DFT-LDA run on MoSSe/MoSSe bilayer (AbA BcB, bottom layer Se-Mo-S, top layer S-Mo-Se, both read upward), out-of-plane pressure of 4 GPa, stacking labeled bottom to top, anions in uppercase (remark: not checked against measurements) finished: valence band maximum with respect to the top-surface vacuum level = -4.483 eV, E_C − E_vac,top = -4.037 eV
r2SCAN ΔSCF on r2SCAN+rVV10 geometries run on amorphous HfO2 with 6.7 OH per nm², O atom (in C6H17HfN2O; bonded to H and Hf; donating an H bond to O) of the adsorbed product of the step O-Hf(NEtMe)3* + H2O → O-Hf(NEtMe)2(OH)* + HNEtMe (earlier: Hf(NEtMe)4 binds at O-H and loses NEtMe as HNEtMe), coverage 0.84 per nm² (remark: its lab check passed, but had no case like this; one small patch, and a learned potential made the glass; the product may have lower forms) finished: BE(O 1s) relative to E_vac of the surface prior to adsorption (single-line experimental calibration) = 535.22 eV, O 1s core-level shift with respect to the substrate line = 0.87 eV, initial-state contribution to the substrate-referenced oxygen 1s binding-energy shift = -0.08 eV, relaxation contribution to the O 1s chemical shift with respect to the substrate peak = 0.95 eV
r2SCAN meta-GGA run on zinc-blende CdTe (space group F-43m), O migration by the interstitial mechanism, path: the lowest for long-range travel, charge 0 (remark: a rival form or path lies close; not checked against measurements) finished: lowest principal value of the elastic dipole difference, saddle point minus orientation-averaged ground state (positive = expansive) = -2.3 eV, second-largest eigenvalue of the migration dipole tensor P_sad − ⟨P_gs⟩, ground state averaged over its orientations, positive sign for dilation = -0.9 eV, largest principal value of the saddle-point elastic dipole tensor relative to the orientationally averaged ground-state dipole tensor (positive for lattice expansion) = 0.6 eV
r2SCAN meta-GGA run on c-boron nitride, Ca substituting for B (CaB) (remark: this charge state isn't settled) finished: shortest Ca–N separation, defect charge +2 = 1.97 Å, Ca displacement from the ideal lattice site, charge state +2 = 0.04 Å, shortest Ca–N separation, defect charge +1 = 1.96 Å, Ca displacement from the ideal lattice site, charge state +1 = 0.13 Å
HISS + one-dimensional multiphonon theory with HSE06 coupling run on gallium(III) arsenide, F substituting for As (FAs), M_tot = 1 μ_B at q = +1, M_tot = 0 μ_B at q = 0 (remark: one charge is never the lowest (negative U); it has rearranged away from the named sites; one vibration describes it poorly; from an extrapolated curve; such values missed their lab check badly, and real capture can be far faster) finished: direct nonradiative multiphonon hole capture cross section at room temperature, initial charge state 0 = 1.2e-15 cm²
r2SCAN meta-GGA run on zinc blende AlN with Dy on 25% of the cation sites, stress-free, one quasi-random Al36Dy12N48 cell (remark: not checked against measurements) finished: energy referenced to the wurtzite polymorph = 110.2 meV per formula unit
r2SCAN+rVV10 run on clean (110) surface of IrO2, etch step *OH + *OH → *O + H2O(g) (H2O forming from OH and a neighbouring OH; once the site has reacted with 2 HBr), lateral cell area of 1.20 nm² (remark: not checked against measurements; a better way to the gas may need less; a structure isn't fully relaxed; the initial surface may have a lower form) finished: overall energy barrier, desorption included (largest energy rise from any state to any later state) = 3.79 eV
r2SCAN meta-GGA run on amorphous In-Ga-Zn oxide (In:Ga:Zn = 2:1:3), O atom (bonded to 1 In and 3 Zn; 2.82 Å from the defect) at interstitial H (charge -1; as H on metal; nearest metals Zn at 1.7 Å, In at 1.8 Å, Zn at 2.7 Å, Zn at 2.8 Å and Zn at 3.0 Å) (remark: not checked against measurements; a learned potential made the glass; usually not the lowest form at this charge; includes a lasting rearrangement of the glass; without the cell's charged background, about 0.2 eV higher per unit of positive charge; with the core hole its sign may differ) finished: initial-state chemical shift of the O 1s binding energy from its mean in the defect-free film = -0.24 eV, initial-state O 1s core-level shift (CLS) from the same atom's binding energy in the pristine structure = -0.07 eV
LAK on r2SCAN geometries run on BP (F-43m) at a substitutional Te doping level of 6.7×10²⁰ cm⁻³ (P-site dopant fraction x = 1.56%), without spin-orbit coupling, periodic arrangement of neutral dopant atoms, undoped bulk r2SCAN cell dimensions (remark: the same calculation in HSE06 missed its lab check) finished: calculated bandgap shift upon doping, measured between the host-like band edges = -0.041 eV
HSE06 (partly with r2SCAN force constants) + T-matrix run on aluminum nitride, As substituting for Al (AsAl), -1 charge state with 1 unpaired e⁻ (remark: not checked against measurements; the defect's scattering is probably a little low; a charged defect's resonance can depend on the cell's size; leaves out scattering by the defect's spin or reorientation; from a small supercell, whose images affect the defect strongly) finished: minimum resonant phonon-scattering frequency, sharp or broad, from the phase shifts δ(ω) = 3.1 THz
HISS run on 4H-SiC (space group P63mc), Cl on C's site next to interstitial H, on the hexagonal site of C, net spin 0 μB at charge 0 and 1 μB at charge -1 (remark: depends on the cell's size) finished: generalised configuration coordinate offset ΔQ between the 0 and -1 charge states = 1.55 amu^½ Å, largest atom displacement on changing charge state, 0/-1 = 0.27 Å
ωB97M-V//ωB97X-D3(BJ) run on gaseous Ni(OH)(iPr-amd), name: (N,N'-diisopropylacetamidinato)(hydroxo)nickel (remark: a ground state's spin is unsure) finished: energy change on structural relaxation of the cation after vertical ionization = -0.24 eV